DFT results

NiAs-type NiBi (10-10) surface in P63/mmc, #194, film thickness 3.6 Å by LDA (remark: doubtful: it includes the strain energy of another functional's geometry) → E_surf 1.0 J m⁻²
monoclinic Li2VAlO4 in P2/m, #10, Hg(Al) defect, 1 of 4 replaced by GGA-PBE → energy of substitution 7.6 eV
GeAsSe in Pnna, sheet, 3 layers by HSE → calculated minimum direct band gap 2.428 eV
monoclinic SnGeSb4Te8 in P2/m, #10 by rev-vdW-DF2 → V/N 32 Å^3/atom
Ti in P6/mmm, (10-10) surface, 16.7 Å film by LDA → electronic density of states near the Fermi level (within about 0.2 eV) 1.237 states/eV per atom
Co, slab model of the (111) surface, approximately 8 Å thick by revPBE → electronic density of states near the Fermi level (within about 0.2 eV) 0.734 states/eV per atom, spin polarization near E_F -60.36 %, max. atomic spin moment m_s 1.761 μ_B
rock-salt MgS (001) surface, film thickness 10.4 Å by GGA-PBE → E_surf 0.4 J m⁻²
alpha-Si3N4 in P31c, neutral Si vacancy (site 2 of 2), 28-atom cell by SCAN → total spin moment per cell 4 μ_B, max. atomic spin moment m_s 0.681 μ_B
tetragonal K2Se in I4/mmm, #139, Se(K)^0 defect, in-plane strain: +1.5% biaxial, plane: (001), cell size: 24 atoms, μ_K at the K-rich limit by GGA-PBEsol → ΔE_f 5.7 eV
WGeSi, slab model of the (100) surface, approximately 8 Å thick by GGA-PBE → vacuum work function 4.8 eV
wurtzite InAs in P63mc, (11-20) surface, 8.5 Å film by GGA-PBE → ionisation energy 5.0 eV [lab value: InAs (F-43m): ionisation energy = 5.31 eV (photothreshold)]
trigonal CdHg2Zn3Te6 in P3m1, #156, Vac(Hg)^0 defect (site 1 of 2), 36-site supercell, all Δμ = 0 relative to the elemental phases by LDA → ΔE_f 1.0 eV